GGA-PBEsol predicts that GaAlNAs [P3m1] (under biaxial strain of -3% in the (0001) plane, other dimensions fixed) has a calculated E_gap of 0.00 eV.

GGA-PBE gives rock salt zirconium(III) nitride (uniaxial [111] strain of +1%) a calculated E_gap of 0.00 eV. In experiments on unstrained ZrN (NaCl type, Fm-3m), the band gap is 0 eV (a metal, no gap).

HSE06@PBE predicts that BaSrF2Cl2 [R-3m] has a calculated E_gap of 6.04 eV.

WC gives face-centered cubic elemental magnesium a calculated E_gap of 0.00 eV. In experiments on Mg (hex, P63/mmc), the band gap is 0 eV (a metal, no gap).